{"compound": "half-Heusler HfPdSn", "system": "+1.2% equibiaxial strain in (111)", "method": "GGA-PBEsol", "energy relative to the unstrained cell [meV/atom]": 4.449, "mean in-plane stress, positive in tension [GPa]": 2.949}